Calculated properties

compound  space group  method  ΔE_ads(CH3) at the HSE06 level [eV]
Al3CuSc3Si2 (10-10) surface  P-62m, no. 189  the study of adsorption in HSE06 (starting from r2SCAN's structures)  0.40